Calculated properties

formula  system  functional  remark  core-level Hf 4f7/2 binding-energy shift (relative to the substrate's own line) [eV]
F-terminated m-HfO2(-111) (18.3 F nm⁻²)  surface Hf atom (bonded to 4 O and 4 F; 2.4 Å below the adsorbate-free surface's top heavy atom; one of 3 alike) beside intact adsorbed Ta(NMe2)5, surface coverage 0.76 nm⁻²  HSE06 ΔSCF on r2SCAN+rVV10 geometries  its lab check passed, but had no case like this; the surface is metastable, as it has a lower form; a bond of the surface opens; less sure, as electrons probably drifted into a level that the hole pulls down; less sure for a transition metal in a compound  0.80